| Crystal | Space group | Case | Theory | Remark | Result |
|---|---|---|---|---|---|
| Ge6SnSe8 | - | neutral Sn_Se defect (next to 2 Ge and 1 Sn) in a sheet, 30-atom cell, from the pure elements | r2SCAN | doubtful: it includes the strain energy of another functional's geometry | defect formation energy 1.6 eV |
| VNi6Si | #123 | - | r2SCAN+rVV10 | doubtful: the average over energy may be far from the value at the Fermi level itself, and can even change the other way | density of states within about 0.4 eV of the Fermi level 0.787 states/eV per atom |
| (110)-oriented Pd2AgSn surface | #225 | 9.0 Å film | r2SCAN+SOC | - | surface energy 1.0 J/m² |
| BaPdP | P-6m2 | (11-20) surface, 4.2 Å film | r2SCAN | doubtful | density of states within about 0.2 eV of the Fermi level 0.898 states/eV per atom |
| Pd2SnTe3Se3 | #8 | - | PBEsol | - | density of states within about 0.4 eV of the Fermi level 0.469 states/eV per atom |
| ordered Mo1.5W1.5Ir2Ni | #44 | - | r2SCAN | - | energy of formation 0.0 eV per atom |
| HfSnO4 | P2/c | (001) surface, 10.5 Å film | HISS | - | ionization potential 8.5 eV |
| pyrite-type PbO2 | - | Sb_Pb defect, 1 in 8 | PBEsol | doubtful | substitution energy -2.5 eV |
| In5N2As2Sb | Cm | - | r2SCAN | - | energy of formation -0.1 eV per atom |
| MgGa2Te4 | #166 | neutral Mg_Te defect (4-fold site), 28-atom cell, from the pure elements | r2SCAN+D3(BJ) | - | defect formation energy 2.4 eV |
| (001)-oriented VSnS4 surface | #14 | 12.4 Å film | HSE06 | - | density of states within about 0.2 eV of the Fermi level 0.145 states/eV per atom; spin polarisation near the Fermi level 20.85 %; largest spin moment on one atom 1.765 μB |
| Al6PAs4Sb | #6 | Te_Sb defect, 1 in 4 | PBEsol | doubtful | substitution energy 0.0 eV |
| La2Pd2Au3 | #12 | neutral Pd_Au defect (12-fold site), 28-atom cell, from the pure elements | PET-MAD-S 1.6 (machine-learned potential) | - | defect formation energy 0.0 eV |
| HfTa2Ge2 | #127 | - | PBEsol | - | elastic constant C33 292.9 GPa; elastic constant C44 122.2 GPa; Poisson's ratio (Hill average) 0.257; longitudinal speed of sound in a polycrystal 4.937 km/s; transverse speed of sound in a polycrystal 2.825 km/s; elastic Debye temperature 364.8 K |
| skutterudite RhAs3 | - | Co_Rh defect, 1 in 8 | N12-SX | - | theoretical widest gap near the Fermi level 0.269 eV; theoretical gap between filled and empty levels 0.269 eV |
| CuAlSeS | P-4 | - | HSE06 | - | theoretical band gap 2.8 eV |
| (110)-oriented Cd2ZnSe3 surface | #36 | 4.1 Å film | HSE06 | - | surface energy 0.2 J/m² |
| MoSi2-type Ti2Pd | I4/mmm | - | WC | - | density of states within about 0.4 eV of the Fermi level 0.791 states/eV per atom |
| (100)-oriented Ti6Ni2N surface | #12 | 10.1 Å film | r2SCAN | - | mean distance to the nearest neighbour 2.218 Å; distance between the film's outermost nuclei 10.26 Å; shortest distance between two atoms 2.041 Å |
| Cs2K2ZnSb2 | #166 | As_Sb defect, 1 in 8 | r2SCAN | - | lattice constant a 6.324 Å; lattice constant c 28.34 Å; mean distance from the doped site to its nearest neighbour 2.287 Å; change in volume per atom -1.672 % |
| B5N3As2 | #8 | Te_As defect (site 1 of 2), 1 in 6 | r2SCAN+D3(BJ)+SOC | doubtful: it includes the strain energy of another functional's geometry | substitution energy 4.6 eV |
| La2Pt4PdGa3 | C222 | Ge substituting for Ga (8-fold site), 1 in 9 | PET-OMAD-S (machine-learned potential) | doubtful: the cells may differ in a second way, such as a distortion that only some of them made, so their differences needn't come from the stated change | substitution energy 0.0 eV |
| Cs2MgCrH6 | #164 | neutral V_Cs defect, 30-atom cell | TASK | - | net spin moment of the cell 6.999 μB; largest spin moment on one atom 2.522 μB |
| L10 VRh | - | - | r2SCAN | - | theoretical band gap 0.0 eV |